DFT results

When C₂NbV [No. 187] is calculated with MACE-MPA-0 (machine-learned potential), the G_H is 112.0 GPa, the E_Hill is 300.5 GPa, the elastic stiffness coefficient c11 is 455.5 GPa, the elastic stiffness coefficient c12 is 209.2 GPa, the elastic stiffness coefficient c13 is 241.6 GPa and the elastic stiffness coefficient c33 is 577.0 GPa.

When B2 CoSi (cell parameters taken from CoAl) is calculated with CHGNet 0.3.0 (machine-learned potential), the G_H is 17.29 GPa, the E_Hill is 49.78 GPa, the elastic stiffness coefficient c11 is 146.4 GPa, the elastic stiffness coefficient c12 is 131.3 GPa, the elastic stiffness coefficient c44 is 29.83 GPa and the VRH Poisson's ratio is 0.439.

When BaO₃Ti [No. 221] (cell parameters taken from BaPbO₃) is calculated with DFT-PBEsol, the G_H is 52.25 GPa, the E_Hill is 117.4 GPa, the elastic stiffness coefficient c11 is 86.97 GPa, the elastic stiffness coefficient c12 is 34.53 GPa and the elastic stiffness coefficient c44 is 82.66 GPa. As measured, unstrained BaO3Ti (P4mm) has a shear modulus of 37 GPa (298 K) and a Young's modulus of 118 GPa (ceramic).

When LiNbO3-type LiO₃Ta is calculated with DFT-PBEsol, the G_H is 91.34 GPa, the E_Hill is 222.5 GPa, the elastic stiffness coefficient c11 is 236.0 GPa, the elastic stiffness coefficient c12 is 51.83 GPa and the elastic stiffness coefficient c13 is 86.15 GPa. Experiment gives it a shear modulus of 92.02 GPa (trigonal, 298 K, Hill average of measured adiabatic single-crystal elastic constants), a Young's modulus of 200 GPa (approximate value), a C11 of 233 GPa (single crystal, 298 K, constant field), a C12 of 47 GPa (single crystal, 298 K) and a C13 of 80 GPa (trigonal, single crystal, constant electric field).